Compound  Symmetry  Functional  Result
F4GaH  No. 15  r²SCAN+rVV10 shifted to the HSE06 gap  refractive index at long wavelengths 1.44; electronic permittivity 2.07; refractive index at 589 nm 1.44; birefringence at long wavelengths 0.053; birefringence at 589 nm 0.054; Abbe number 110
Na6S7Si2  No. 15  r²SCAN shifted to the HSE06 gap  refractive index at long wavelengths 1.96; electronic permittivity 3.84; refractive index at 589 nm 2.02; birefringence at long wavelengths 0.009; birefringence at 589 nm 0.009; Abbe number 22
Ce4O10Th  No. 87  r²SCAN shifted to the HSE06 gap  refractive index at long wavelengths 2.34; electronic permittivity 5.45; refractive index at 589 nm 2.46; birefringence at long wavelengths 0.001; birefringence at 589 nm 0.001; Abbe number 14
kukharenkoite-(La) (Ba2C3FLaO9)  -  r²SCAN shifted to the HSE06 gap  refractive index at long wavelengths 1.67; electronic permittivity 2.80; refractive index at 589 nm 1.69; birefringence at long wavelengths 0.139; birefringence at 589 nm 0.145; Abbe number 72
La2MgO6Zr  No. 148  r²SCAN shifted to the HSE06 gap  refractive index at long wavelengths 2.03; electronic permittivity 4.12; refractive index at 589 nm 2.07; birefringence at long wavelengths 0.083; birefringence at 589 nm 0.087; Abbe number 41
Al2F9V  No. 164  r²SCAN+U shifted to the HSE06 gap  refractive index at long wavelengths 1.39; electronic permittivity 1.95; refractive index at 589 nm 1.40; birefringence at long wavelengths 0.005; birefringence at 589 nm 0.005; Abbe number 80
O5PV  No. 15  r²SCAN shifted to the HSE06 gap  refractive index at long wavelengths 2.50; electronic permittivity 6.23; refractive index at 589 nm 2.86; birefringence at long wavelengths 0.554; birefringence at 589 nm 0.742; onset of direct absorption at 1 per μm 2.65 eV
Hg2OsCl8  C2/m  r²SCAN+rVV10 shifted to the HSE06 gap  refractive index at long wavelengths 2.10; electronic permittivity 4.40; refractive index at 589 nm 2.27; birefringence at long wavelengths 0.348; birefringence at 589 nm 0.458; onset of direct absorption at 1 per μm 2.37 eV
Br5CaFeK  No. 15  r²SCAN+U+rVV10 shifted to the HSE06 gap  refractive index at long wavelengths 1.74; electronic permittivity 3.03; refractive index at 589 nm 1.78; birefringence at long wavelengths 0.018; birefringence at 589 nm 0.019; Abbe number 30
AsCl6CuTl2  No. 225  r²SCAN shifted to the HSE06 gap  refractive index at long wavelengths 2.51; electronic permittivity 6.31; refractive index at 589 nm 2.89; onset of direct absorption at 1 per μm 2.74 eV; calculated onset above band gap 1.22 eV; onset of direct absorption at 10 per μm 2.74 eV
triclinic Ag2Mo2O7  -  r²SCAN shifted to the HSE06 gap  refractive index at long wavelengths 2.36; electronic permittivity 5.59; refractive index at 589 nm 2.50; birefringence at long wavelengths 0.096; birefringence at 589 nm 0.133; Abbe number 12
WMoTe3Se  P3m1  r²SCAN+rVV10 shifted to the HSE06 gap  refractive index at long wavelengths 3.82; electronic permittivity 14.6; refractive index at 589 nm 4.52; birefringence at long wavelengths 0.784; birefringence at 589 nm 1.016; onset of direct absorption at 1 per μm 1.40 eV
FeO6TaTi  No. 102  r²SCAN+U shifted to the HSE06 gap  refractive index at long wavelengths 2.31; electronic permittivity 5.35; refractive index at 589 nm 2.42; birefringence at long wavelengths 0.119; birefringence at 589 nm 0.125; Abbe number 17
chalcopyrite BeN2Sn  -  r²SCAN shifted to the HSE06 gap  refractive index at long wavelengths 2.40; electronic permittivity 5.75; refractive index at 589 nm 2.54; birefringence at long wavelengths 0.097; birefringence at 589 nm 0.130; onset of direct absorption at 1 per μm 2.47 eV
CrO6SmTe  No. 163  r²SCAN+U shifted to the HSE06 gap  refractive index at long wavelengths 1.93; electronic permittivity 3.74; refractive index at 589 nm 1.97; birefringence at long wavelengths 0.070; birefringence at 589 nm 0.078; Abbe number 40
B6GdH3O12  No. 161  r²SCAN shifted to the HSE06 gap  refractive index at long wavelengths 1.56; electronic permittivity 2.43; refractive index at 589 nm 1.57; birefringence at long wavelengths 0.027; birefringence at 589 nm 0.028; Abbe number 100